an O vacancy with added Cl near the interface of amorphous HfO2 on amorphous SiO2, 2.7 Å into the amorphous HfO2 from interface 1
functional: HISS
remark: one site in one model; a metastable level in HSE06; involves a charge at which the stack's own anions bond to each other; the same calculation in HSE06 missed its lab check
trap energy ET − EV for the +3/+2 transition, with respect to the a-HfO₂ valence band: 1.52 eV